{"formula": "MgPt4Ni4", "sg": "I4/mmm, no. 139", "xc": "r2SCAN meta-GGA", "remark": "doubtful", "V/N [Å^3/atom]": 13.3}
{"formula": "BiSbSe4", "sg": "P-1, no. 2", "xc": "MS-PBEl", "hole eff. mass (directional harmonic avg.) [mₑ]": 0.344}
{"formula": "AlB2-type scandium diboride", "case": "Se replacing B (Se_B), 1 in every 16 substituted", "xc": "WC", "density of states N(E) averaged over approximately EF ± 0.4 eV [states/eV per atom]": 0.266}
{"formula": "strontium metasilicate", "sg": "Pna21, no. 33", "case": "(010) slab, d_slab = 5.6 Å", "xc": "r2SCAN+D3(BJ)-ATM", "E_vac − E_VBM [eV]": 5.43}